First-principles data

1. TiO2 in P42/mnm, (111) surface, rutile-type structure, 15.3 Å slab, with a stepped cut in a cell of 5.46 × 10.69 Å at 102°, for the O atom 0.25 Å below the outermost atom: r2SCAN meta-GGA (remark: may depend on the slab's thickness; the clean faces are a reconstruction, which may need heat to form) Bader effective charge Q -1.08 e, nearest O–Ti separation 1.761 angstrom
2. an α-In2Se3-type monolayer of In2Se2Te (Se-In-Te-In-Se from the bottom), in a form that is polar, but stacked as AbBaC, on the polar form's lattice: DFT-LDA (remark: not checked against measurements; rough, as the gap is nearly or fully closed; the gap closes away from the polar form, so it's sensitive to the k-mesh) energy relative to the polar form 7.62 meV per 5-atom cell
3. elementary step CoH(PF₃)₄* → CoH(PF₃)₃* + PF₃* over the Co/Si termination of CoSi(100) after deposition of 20.5 Co atoms per nm², periodic surface cell of 1.56 square nanometres: harmonic transition-state theory on RPBE//rev-vdW-DF2 (remark: may include the slab's own magnetism; the path may rise further; only an estimate, as no saddle converged; may be too fast, as any rise to the separated fragments isn't counted; further bonds break past the saddle) log10 of the fraction of gas-phase collisions with the surface that lead to reaction at 300 °C -16.3
4. hafnium zirconate in Pc, #7, S_O center, O site, CN = 2 Hf + 2 Zr, ⟨d⟩ = 2.19 Å, M = 0 μB (q = +4) and 1 μB (q = +3), metastable geometry for q = +3: HSE06 hybrid DFT (remark: it has rearranged away from the named sites; one charge is never the lowest (negative U); such energies were too low in their lab check) vertical emission energy for radiative electron capture at charge state +4 0.69 eV, vertical optical transition energy for electron ionization at q = +3 5.55 eV
5. HfS₂ in space group P-3m1 doped to 1.7×10²¹ cm⁻³ with Cl on the S sublattice (5.56% of sites), bulk layered material, ordered neutral dopants, lattice constants fixed at pristine r2SCAN+rVV10 values, SOC neglected: r2SCAN on r2SCAN+rVV10 geometries (remark: not checked against measurements) number of conduction electrons per impurity atom 1
6. otherwise hydrogen-terminated Si(110) surface, reaction SiH2Cl2(g) → SiH2Cl* + Cl* (dissociative adsorption) at two top atoms that face each other across a trough (bare Si and bare Si), 1.25 nm² simulation cell: HSE06-D3(BJ)//r2SCAN+rVV10 (remark: not checked against measurements) energy of adsorption before reaction, with negative values for bound states -0.44 eV, E_rxn (product vs. separated reactants) -2.54 eV
7. SiH₄* → SiH₃* + H* on Cp-precovered Mo(110) (2.3 Cp/nm²), periodic surface cell of 1.75 square nanometres: r2SCAN+rVV10//rev-vdW-DF2 (remark: the same calculation in rev-vdW-DF2 missed its lab check on clean surfaces' barriers; the clean surface's value is doubtful; the clean surface's cell may differ in width) ΔETS relative to the clean surface (gas-phase reference for both) -0.05 eV
8. a-In–Ga–Zn–O with cation ratio In:Ga:Zn = 2:3:1, In atom (neighbours O at 2.06, 2.13, 2.13 and 2.18 Å; nearest metal Ga at 3.11 Å; 2.47 Å from the defect) at an O vacancy holding one H (charge 0; as H on metal; the missing O was bonded to 2 In and 2 Ga; nearest metals Ga at 2.0 Å, Ga at 2.0 Å, In at 2.5 Å, In at 2.5 Å and In at 3.5 Å): r2SCAN meta-GGA (remark: not checked against measurements; a learned potential made the glass; this method's Ga and In couplings were 30 to 70% too small in two measured radicals; the isotropic part lacks core polarization; this form is never the stable one in HSE06) ¹¹⁵In hyperfine tensor average (Axx + Ayy + Azz)/3 163 MHz, principal ¹¹⁵In hyperfine coupling constant of least magnitude 144 MHz, principal ¹¹⁵In hyperfine coupling constant of intermediate magnitude 147 MHz, principal hyperfine parameter Aii of ¹¹⁵In (largest in magnitude) 197 MHz
9. dititanium nitride in P4₂/mnm, #136, S bound to the Ti vacancy, S with 5 Ti and 4 N neighbors: r2SCAN meta-GGA ħω_min of the three S normal modes (frozen host) 34 meV, energy quantum of the second-highest of the three localised sulfur vibrations with the host held fixed 40 meV, highest vibrational mode energy ħω of S (host atoms fixed) 51 meV
10. Al₃GaP₄ in P-43m, #215, As_Ga center, alloy with ordered site occupancies: r2SCAN with HSE06 band edges (remark: such peaks were too low in GaN) photoluminescence peak energy for radiative recombination of a valence-band hole with the defect in charge state 0 1.12 eV
11. Pd at the Σ11 (332)[1-10] symmetric tilt grain boundary in fcc Cu, one solute atom per 1.20 nm²: r2SCAN meta-GGA (remark: this method missed its lab check) impurity segregation energy from substitutional solution in bulk copper, energetically most favourable site (negative if bound) -0.26 eV
12. gaseous ZnEt(OMe), name: ethyl(methoxo)zinc: G0W0@ωB97X-D3(BJ)//ωB97X-D3(BJ) ionisation energy of occupied level 1, counted from the highest, degenerate levels grouped 9.7 eV
13. 2H-moly disulfide in P6₃/mmc, #194, F_S-Se_S associate, 2H, expt. lattice, +1 charge state: r2SCAN meta-GGA (remark: such values missed their lab check, which had only other elements) S 2p binding energy shift relative to defect-free bulk in the initial-state approximation (single atom 4.8 Å from the defect centre) 0.32 eV, S 2p ΔBE (initial state, defective minus perfect crystal, 2-atom average at 5.2 Å from the defect center) 0.48 eV
14. W_Cu substitutional defect at the θ-CuAl₂ (211) twin interface, areal solute density 1.36 atoms/nm²: DFT (PBEsol) (remark: not checked against measurements; may include another fault beside the boundary) segregation energy at the most favourable site relative to the corresponding bulk CuAl₂ site, negative if bound -0.61 eV
15. gaseous Ru(C4H6)(CO)2, name: (butadiene)dicarbonylruthenium: G0W0@ωB97X-D3(BJ)//ωB97X-D3(BJ) (remark: not checked against measurements) ionisation energy of occupied level 7, counted from the highest, degenerate levels grouped 13.2 eV, ionisation energy of occupied level 8, counted from the highest, degenerate levels grouped 13.5 eV, ionisation energy of occupied level 9, counted from the highest, degenerate levels grouped 14.0 eV, ionisation energy of occupied level 10, counted from the highest, degenerate levels grouped 15.0 eV, ionisation energy of occupied level 11, counted from the highest, degenerate levels grouped 15.2 eV, ionisation energy of occupied level 12, counted from the highest, degenerate levels grouped 15.5 eV
16. clean AlAs(001)-c(4×4)β, reaction GaCl3(g) → GaCl2* + Cl* (dissociative adsorption) at the two atoms of one dimer (bare As and bare As), the dimer is the middle one of its block, 1.28 nm² cell: r2SCAN+rVV10 (remark: its k-points omit Γ, so the gap may be too wide) highest occupied level of the slab relative to the vacuum level before the reaction -5.33 eV, lowest unoccupied eigenvalue of the slab prior to the step (E_vac = 0) -4.15 eV